Relaxed structures from a DFT study of the reaction Ti(N(CH3)2)4* → Ti(N(CH3)2)3* + N(CH3)2* on Si-terminated C54-TiSi2(111) precovered with 5.5 I per nm²

They can include metastable forms and reference structures, such as a clean host or a free molecule. Learned potentials proposed many of the starting structures, and made any amorphous part.

A slab (I10Si64Ti32), relaxed in rev-vdW-DF2 with the first 40 atoms held:
106
Lattice="13.9682 0 0 -5.9337 13.0041 0 0 0 27.5" pbc="T T F"
Si 10.981 0.555 6
Si 1.509 2.181 6
Si 6.006 3.806 6
Si 10.502 5.432 6
Si 1.03 7.057 6
Si 5.526 8.683 6
Si -3.946 10.308 6
Si 0.551 11.934 6
Si 8.08 1.548 6.934
Si -1.392 3.174 6.934
Si 3.104 4.799 6.934
Si 7.601 6.425 6.934
Si -1.871 8.05 6.934
Si 2.625 9.676 6.934
Si 7.122 11.301 6.934
Si -2.35 12.927 6.934
Ti 13.449 0.798 7.256
Ti 3.977 2.423 7.256
Ti 8.473 4.049 7.256
Ti -0.999 5.674 7.256
Ti 3.498 7.3 7.256
Ti 7.994 8.925 7.256
Ti -1.478 10.551 7.256
Ti 3.019 12.176 7.256
Ti 6.051 0.165 8.19
Ti 10.548 1.791 8.19
Ti 1.076 3.416 8.19
Ti 5.572 5.042 8.19
Ti 10.068 6.667 8.19
Ti 0.597 8.293 8.19
Ti 5.093 9.918 8.19
Ti -4.379 11.544 8.19
Si 1.948 1.04 8.512
Si 6.445 2.666 8.512
Si 10.941 4.291 8.512
Si 1.469 5.917 8.512
Si 5.965 7.542 8.512
Si -3.506 9.168 8.512
Si 0.99 10.793 8.512
Si 5.486 12.419 8.512
Si 8.482 0.489 9.424
Si 12.952 2.088 9.436
Si 3.499 3.719 9.43
Si 8.023 5.353 9.44
Si -1.485 6.977 9.441
Si 3.057 8.587 9.45
Si 7.561 10.207 9.447
Si -1.934 11.865 9.427
Si 4.338 1.314 9.725
Si 8.836 2.943 9.739
Si -0.665 4.564 9.721
Si 3.857 6.179 9.713
Si 8.365 7.802 9.69
Si -1.129 9.469 9.731
Si 3.345 11.095 9.721
Si 7.839 12.702 9.724
Si 1.442 2.28 10.493
Si 5.978 3.949 10.539
Si 0.984 7.142 10.488
Si 5.48 8.77 10.501
Si -3.996 10.397 10.491
Si 10.438 5.502 10.607
Si 10.904 0.598 10.652
Si 0.517 11.987 10.652
Ti 6.769 1.515 11.087
Ti 11.291 3.103 11.096
Ti 1.832 4.756 11.104
Ti 6.316 6.423 11.075
Ti -3.147 8.008 11.121
Ti 1.384 9.589 11.094
Ti 5.873 11.216 11.096
Ti -3.64 12.884 11.12
Ti 7.931 9.041 11.844
Ti 13.285 0.827 11.997
Ti 3.889 2.517 11.979
Ti 8.421 4.214 11.985
Ti -1.1 5.701 11.987
Ti 3.468 7.343 11.967
Ti -1.464 10.637 12.016
Ti 2.929 12.26 11.993
Si 4.701 0.131 12.126
Si 9.145 1.802 12.133
Si 8.713 6.715 12.127
Si 4.322 5.001 12.164
Si -0.707 8.237 12.237
Si -0.267 3.353 12.273
Si 3.743 9.886 12.276
Si 8.209 11.516 12.328
Si 1.538 1.873 12.835
Si 1.135 6.816 12.843
Si 5.683 8.528 12.847
Si -3.837 10.153 12.828
Si 6.086 3.408 12.875
Si 11.034 1.061 13.25
Si 10.595 5.806 13.185
Si 0.701 12.454 13.255
I -0.719 9.634 14.618
I 3.636 11.147 14.621
I -0.519 4.604 14.697
I 7.787 12.6 14.731
I 3.159 2.301 14.848
I 7.551 4.224 14.795
I 2.935 7.006 14.88
I 10.277 6.721 15.58
I 6.425 0.269 15.664
I 10.681 1.83 15.659
